Crystal; System; Method; Remark; Result
rhombohedral perovskite LaAlO3; oxygen vacancy defect, lowest formation energy configuration for each q; HSE06 hybrid DFT; "rough, as the host's stress is far from linear; not checked against measurements"; "lowest diagonal component of the elastic dipole tensor in its principal axes, for charge state +2 and a Fermi level at the valence band edge (positive if it swells the crystal) -0.5 eV; second-largest principal value of the elastic dipole tensor Pij at q = +2 with the Fermi level at the valence band edge (positive sign for expansion) -0.2 eV; elastic dipole tensor, max. principal value (q = +2, EF at VBM, > 0 for expansion) 2.0 eV"
GaN; scandium atom occupying a gallium lattice site; r2SCAN meta-GGA; -; "Sc–N nearest-neighbour bond length for charge 0 2.05 Å; distance of the Sc atom from the lattice site, charge 0 0.04 Å"
amorphous SiOCN network in which 11% of the atoms are hydrogen (simulation cell Si40O40N18C10H14); one N2 molecule, lowest-energy interstitial site of one cell, centre 3.18 Å from the nearest pristine host atom, shortest contact with the host N···H 2.84 Å; PBE0-D3(BJ) on r²SCAN+rVV10 geometries; "not checked against measurements; the glass is a bond-switching model; for the intact gas, which may also react with the glass"; E_sol (vs. free gas, < 0 if bound) -0.34 eV
breaking of the silicon–silicon bond in Si(SiH3)F2-SiH3 (a molecular model of silicon) by the F⁻ anion with the NH4⁺ cation in water; reactants plus 3 explicit H2O, preformed etchant complex conc. 1 M, associative mechanism; ωB97M-V/SMD//B3LYP-D4; "this method missed its lab check; no saddle was found, so a constrained structure stands in for it"; electronic energy of the first transition state (Si-F bond formation) relative to the separated reactants -33.3 kJ mol⁻¹